Within G0W0@r2SCAN, before the exciton, Ac2O3 in P-3m1 is found to have a theoretical Eg (G0W0, no excitonic correction) of 5.24 eV.

6H-silicon carbide was studied in G0W0@r2SCAN, before the exciton, where its theoretical Eg (G0W0, no excitonic correction) equals 3.26 eV.